Crystal, Symmetry, System, Functional, Remark, Result
BH3 adsorbed on a (111) iridium surface already carrying 3.1 acetylacetonate groups per square nanometer, -, "1.61 nm² cell, acac: acetylacetonate", rev-vdW-DF2, an adsorbed state may be short-lived; the layer has a lower arrangement that the search missed; the search may have missed a lower arrangement of the layer, net Bader charge on the adsorbate -0.04 e; work function change on adsorption 0.09 eV; highest harmonic wavenumber of the adsorbate 1912 cm-1
FeSi-type RuSi, P213, interstitial Ar, DFT-r2SCAN, this charge state isn't settled, "distance from the Ar atom to its nearest neighbour, Ru (charge 0) 2.18 Å"
"Si(100)-(2×1) with every dimer capped by one OH and one H, the OH groups aligned on one side of the row", -, "Ga atom (in C2H6Ga; bonded to 2 C, and to 2 O of the surface) of the adsorbed product of the step O-H* + GaMe3 → O-GaMe2* + CH4, adsorbate coverage of 0.85 per nm²", r2SCAN ΔSCF on r2SCAN+rVV10 geometries, "its lab check passed, but had no case like this; the surface is metastable, as it has a lower form; its calibration, in a metal, may not carry over; the product may have lower forms", "core-level Ga 2p3/2 binding energy (from the vacuum level of the adsorbate-free surface, calibrated to one measured line) 1121.86 eV"
amorphous In-Ga-Zn oxide (In:Ga:Zn = 5:1:3), -, "Zn atom (bonded to 4 O; 3.45 Å from the defect) at an O vacancy (charge 0; the missing O was bonded to 1 In, 1 Ga and 1 Zn; nearest metals Ga at 1.4 Å, Zn at 1.6 Å, In at 2.1 Å, Zn at 3.3 Å and Zn at 3.4 Å)", LAK on r2SCAN geometries, such values missed their lab check; a learned potential made the glass, quadrupole coupling C_Q of ⁶⁷Zn -20.5 MHz
"amorphous mixed oxide of indium, gallium and zinc in the atomic proportions 5:1:6", -, "Zn atom (neighbours O at 1.97, 1.97, 1.98 and 2.01 Å; nearest metal Zn at 2.84 Å; 2.41 Å from the defect) at interstitial H (charge +1; as a hydroxyl; nearest metals Zn at 2.4 Å, In at 2.5 Å, In at 2.6 Å, In at 2.7 Å and In at 3.0 Å)", DFT-r2SCAN, such values missed their lab check; a learned potential made the glass; the structure isn't a minimum in HSE06, quadrupole coupling C_Q of ⁶⁷Zn 30.8 MHz; field-gradient asymmetry η 0.22
"surface reaction COH* → CO* + H* over ZrSi2(021), Si-terminated, axes c < a < b", -, -, RPBE//rev-vdW-DF2, -, activation barrier from the adsorbed reactant 0.68 eV
CdTe, F-43m, "Na on Cd's site at the Cd core of the 30° Shockley partial, Burgers vector 1/6⟨112⟩, line along ⟨110⟩, glide plane (111), core structure: glide set, unreconstructed, one defect per 18.5 Å of line", HSE06 on r2SCAN geometries, not checked against measurements, "most stable charge state (at the core, Fermi level at mid-gap) -1 e; most stable charge state (in the bulk, Fermi level at mid-gap) -1 e"
W, Im-3m, "ordered alloy with Ga on 1 of 16 W sites, neutral W15Ga cell of symmetry Pm-3m, in tension along [100], other stresses relaxed", DFT-r2SCAN, -, volume change (at 1% tensile strain) 0.4 %; volume change (at 2.5% tensile strain) 1.0 %; volume change (at 5% tensile strain) 2.1 %; volume change (at 7.5% tensile strain) 2.9 %; volume change (at 10% tensile strain) 3.5 %; volume change (at 12.5% tensile strain) 4.0 %
rock-salt PbSe, -, interstitial W atom, DD-RSH-CAM, "a lower state may be missing; spin-orbit coupling matters here, and is left out; less sure for a partly filled d or f shell; this method missed its lab check", transition level above valence band (+4/+3) 0.36 eV; transition level below conduction band (+4/+3) 0.18 eV
"amorphous mixed oxide of indium, gallium and zinc in the atomic proportions 1:3:2", -, "O atom (of a hydroxyl; neighbours Zn at 2.04 Å (which has 4 O), Ga at 2.13 Å (6 O), In at 2.47 Å (5 O); H at 0.971 Å; 0.97 Å from the defect) at interstitial H (charge -1; as a hydroxyl; nearest metals Zn at 2.4 Å, Ga at 2.4 Å, In at 2.7 Å, Zn at 2.8 Å and Zn at 2.8 Å)", r2SCAN ΔSCF, "a learned potential made the glass; metals trap two of the electrons, and in HSE06 such forms are almost never as stable as charge +1; without the cell's charged background, about 0.2 eV higher per unit of positive charge", core-level O 1s binding-energy shift (relative to its element's mean in the defect-free film) 1.12 eV
β-Si3N4(0001) with 6.0 NH2 and 6.0 NH per nm², -, "surface N atom (bonded to 2 H and Si, and to Co of the adsorbate; donating an H bond to N; level with the adsorbate-free surface's top heavy atom) beside the adsorbed product of the step Co(CO)3(NO) → Co(CO)2(NO)* + CO, coverage 0.67 per nm²", r2SCAN ΔSCF on r2SCAN+rVV10 geometries, "its lab check passed, but had no case like this; the product may have lower forms", "core-level N 1s binding energy (from the vacuum level of the adsorbate-free surface, calibrated to one measured line) 402.55 eV; core-level N 1s binding-energy shift (relative to the substrate's own line) 2.13 eV; initial-state part of the N 1s shift (relative to the substrate's own line) 1.63 eV; final-state (screening) part of the N 1s shift (relative to the substrate's own line) 0.50 eV"
amorphous indium gallium oxide with an atomic In:Ga ratio of 1:5, -, "O atom (bonded to 3 Ga; 2.26 Å from the defect) at interstitial H (charge -1; as H on metal; nearest metals Ga at 1.6 Å, Ga at 1.9 Å, Ga at 2.6 Å, Ga at 2.9 Å and Ga at 3.0 Å)", HSE06 on r2SCAN geometries, such values missed their lab check; a learned potential made the glass; usually not the lowest form at this charge, quadrupole coupling C_Q of ¹⁷O 5.13 MHz
cubic TaN, "Fm-3m, cubic", "unsupported nanowire of diameter 0.61 nm with its axis along [100], made, 12-atom Ta6N6 repeat unit", DFT-r2SCAN, -, share of the bulk's bonds lost in the ideal cut (bonds of up to 2.64 Å) 28 %; share of undercoordinated atoms in the ideal cut 100 %
amorphous indium zinc oxide with an atomic In:Zn ratio of 1:2, -, "Zn atom (bonded to 4 O; 2.41 Å from the defect) at interstitial H (charge +1; as a hydroxyl; nearest metals Zn at 2.3 Å, Zn at 2.4 Å, In at 2.5 Å, Zn at 2.5 Å and Zn at 2.6 Å)", HSE06 on r2SCAN geometries, such values missed their lab check; a learned potential made the glass, quadrupole coupling C_Q of ⁶⁷Zn 16.6 MHz
dissociation of HCHO* into CH2* and O* on the Si-terminated NiSi2(111) surface precovered with 15.6 Si atoms/nm², -, supercell area of 1.15 nm², rev-vdW-DF2, "the surface itself rearranges; the layer rearranges into a lower form than its reference; the barrier may be too low, as DFT didn't follow the whole path", C-O distance in the transition state (breaking bond) 2.34 Å; magnitude of the transition state's imaginary frequency (rigid slab) 142 cm-1; net Bader charge on the adsorbate in the transition state -1.97 e; zero-point correction to the forward barrier -0.10 eV
the reaction Co(CH2CHCH2)(CO)3* → Co(CO)3* + CH2CHCH2* on Co/Si-terminated CoSi(100) precovered with 5.1 I per nm², -, 1.56 nm² cell, harmonic transition-state theory on rev-vdW-DF2, "this method missed its lab check on clean surfaces' barriers; any barrier to entering the layer is left out; may be too fast, as any rise to the separated fragments isn't counted", "log10 of the reaction probability per collision from the gas (300 °C, if the layer doesn't block it) -9.3"
thermal ALD cycle Ni(PF3)4 → purge → Al(C2H5)3 → purge for Ni2Al3 on the Al-terminated (10-11) surface of Ni2Al3, -, "doses: 10 Pa for 2 s then 100 Pa for 10 s, with 5 s purges", a mean-field microkinetic model on rev-vdW-DF2 (worse than guessing on published processes), "this model missed its lab check; the cycles deposit an excess of the co-reactant's metal, with solid Al4C3 favoured; the co-reactant alone keeps depositing its own metal; not yet steady", net Al growth per cycle (200 °C) 3.8 atoms/nm²; net Ni growth per cycle (200 °C) 0.00 atoms/nm²
cubic NbN, "Fm-3m, cubic", [110] compression with full transverse and shear relaxation, DFT-r2SCAN, "in r2SCAN the structure is unstable, or nearly so, even before it's strained", "transverse strain (along [001], at 0.8% compressive strain) 0.0 %; transverse strain (along [001], at 2% compressive strain) 0.1 %; transverse strain (along [001], at 4% compressive strain) 0.1 %; transverse strain (along [001], at 5% compressive strain) 0.0 %; transverse strain (along [001], at 6% compressive strain) -0.1 %; transverse strain (along [001], at 6.5% compressive strain) -0.1 %"
zircon-type ZrSiO4, -, "substitutional Y on the Zr site, charge 0, spin 1/2, about C1 symmetry, nucleus: Zr with 8 O at 2.06 to 2.31 Å, 2.13 Å from the atom with the most spin", DFT-HSE06, the defect's images may have set the spin's place; the isotropic part is numerically unsure by about 3 MHz; the isotropic part lacks core polarization, isotropic ⁹¹Zr hyperfine coupling a 10.9 MHz
aluminum vacancy near the interface of (0001)-oriented Al0.25Ga0.75N with Al2O3, -, "d = 6.0 Å from interface 1 into Al0.25Ga0.75N, (0001) Ga-face of Al0.25Ga0.75N abutting Al2O3, NN: 4 N", HISS, one site in one model; a broken-symmetry spin state; the same calculation in HSE06 missed its lab check, effective correlation energy U (charge 0) 0.20 eV
"fluorinated β-Ga2O3(010), with 2.9 terminal F and 8.7 bridging F per nm²", -, "C atom (in C3H9Si; bonded to 3 H and Si; one of 3 alike) of reacted SiMe3Cl (split into C3H9Si (on F) and Cl (on Ga)), coverage 0.73 per nm²", PBEsol ΔSCF on r2SCAN+rVV10 geometries, "its lab check passed, but had no case like this; the surface is metastable, as it has a lower form; other products may be lower", "core-level C 1s binding energy (from the vacuum level of the adsorbate-free surface, calibrated to one measured line) 290.06 eV"
diamond-cubic Ge, Fd-3m, "interstitial Zn, at the measured lattice, charge +1, spin 1/2, about Td symmetry, nucleus: Ge with 4 Ge at 2.45 Å, 7.36 Å from the atom with the most spin, mean of 4 alike", r2SCAN on HSE06 geometries, probably depends on the cell's size, net spin on the atom (in its Voronoi cell) 0.001 electrons
reaction CH3OH* → CH3* + OH* on Ru(0001) precovered with 1.3 hfac per nm², -, "1.59 nm² cell, hfac: hexafluoroacetylacetonate", r2SCAN+rVV10//rev-vdW-DF2, "the same calculation in rev-vdW-DF2 missed its lab check on clean surfaces' barriers; the barrier may be too high, as the path starts above the reactants' lowest state", activation barrier from the adsorbed reactant 2.20 eV; reverse activation barrier from the separately adsorbed products 3.04 eV; energy of the transition state relative to the gas-phase reactant 0.85 eV
reaction TiCl4(gas) + 6 SiH2I2(gas) ⟶ TiSi2(solid) + 4 SiClI3(gas) + 6 H2(gas), -, -, RPBE//rev-vdW-DF2, "this method missed its lab check, putting depositions too far uphill", electronic reaction energy 0.86 eV; reaction free energy with each gas at 1 bar (200 °C) -0.33 eV; reaction free energy with each gas at 1 bar (300 °C) -0.54 eV; reaction free energy with each gas at 1 bar (400 °C) -0.77 eV
aqueous reaction of OH⁻ and N(CH3)4⁺ with Si(NHSiH3)2(NH2)-NHSiH3 (a model cluster for Si3N4) that breaks the Si–N bond, -, associative route in 1 M pre-associated etchant with 3 extra explicit solvent waters, ωB97M-V/SMD//B3LYP-D4, this method missed its lab check, electronic energy of the reactant complex relative to the separated reactants -47.1 kJ/mol; electronic energy of the first transition state relative to the separated reactants (Si-O forms) -25.9 kJ/mol; electronic energy of the first intermediate relative to the separated reactants (adduct) -63.3 kJ/mol; electronic energy of the second transition state relative to the separated reactants (H transfer) -29.5 kJ/mol; electronic energy of the second intermediate relative to the separated reactants (adduct) -40.7 kJ/mol; electronic energy of the third transition state relative to the separated reactants (Si-N breaks) -31.3 kJ/mol
a single Co adatom on Ag(100), -, -, r2SCAN+rVV10, this method missed its lab check on metal adatoms, adsorption energy from the free atom (negative if bound) -2.898 eV
(101) face of α-cristobalite (SiO2) bearing 4.9 single silanols (≡Si–OH) per square nanometre, -, "reaction Ta-O-H* + GaMe3 → Ta-O-GaMe2* + CH4 (next cycle's ligand exchange; following O-H* + TaCl5 → O-TaCl4* + HCl and then O-TaCl4* + H2O → O-TaCl3(OH)* + HCl and then O-TaCl3(OH)* + H2O → O-TaCl2(OH)2* + HCl and then O-TaCl2(OH)2* + H2O → O-TaCl(OH)3* + HCl and then O-TaCl(OH)3* + H2O → O-Ta(OH)4* + HCl; the grafted Ta is bonded to one O and one OH of the surface), cell area 1.63 nm²", transition-state theory on RPBE//r2SCAN+rVV10, r2SCAN+rVV10 missed its lab check on barriers; other bonds change too, "log10 of the rate of crossing the barrier in s⁻¹ (from the gas at 1 Torr, per free site, 100 °C) -10.2; log10 of the rate of crossing the barrier in s⁻¹ (from the gas at 1 Torr, per free site, 200 °C) -8.2; log10 of the rate of crossing the barrier in s⁻¹ (from the gas at 1 Torr, per free site, 300 °C) -6.8; log10 of the rate of crossing the barrier in s⁻¹ (from the gas at 1 Torr, per free site, 400 °C) -5.9"
"fluorinated wurtzite ZnO(10-10), with 11.9 F per nm²", -, "band of the antisymmetric Zn-F stretch of F bonded to three Zn (mixed with the skeletal bend at Zn bonded to four F and O; skeletal bend at Zn bonded to two F and two O; 10 modes per cell), 1.3 nm² surface cell", DFT-PBEsol, "not checked against measurements; less sure, as it couples to atoms that were held; rough, from few k-points", "infrared intensity (per cell, summed over both in-plane directions) 1100 km/mol"
orthorhombic IrSi, "Pnma, orthorhombic", "vacancy-assisted Zr migration, substitutional on the Ir site, paired with an Ir vacancy, b < a < c setting", optB86b-vdW on r2SCAN geometries, not checked against measurements; activation energies built on it missed their lab check, migration barrier (along [010]) 2.46 eV; upper bound on the migration barrier (in all three dimensions) 3.05 eV; top of the highest hop in which the guest moves (above the lowest guest-vacancy pair) 2.46 eV
dissociation of adsorbed CH2CHC into CHCHC* and H* on Al-terminated ZrAl3(110) (D0₂₃ structure), -, -, rev-vdW-DF2, not checked against measurements, reaction energy (each species adsorbed separately) 0.11 eV
cubic CuZn, "Pm-3m, cubic", "shear plane (112), shear direction [-1-11], remaining stresses zero", RPBE, "so low a stress is rough, and there may be a later peak; past the peak, where the crystal may have given way", true shear stress (at 5.2% shear strain) 0.32 GPa
the reaction MoO2(acac)2* + H* → MoO2(acac)* + Hacac* on Mo(110) precovered with 4.6 H per nm², -, "1.75 nm² cell, Hacac: acetylacetone (enol), acac: acetylacetonate", optB88-vdW//rev-vdW-DF2, "the same calculation in rev-vdW-DF2 missed its lab check on clean surfaces' barriers; an adsorbed state may be short-lived; the barrier may be too high, as the path starts above the reactants' lowest state; the barrier may be too low, as DFT didn't follow the whole path; a lower path may have been missed; only an estimate, as no saddle converged", activation barrier from the separately adsorbed reactants 2.18 eV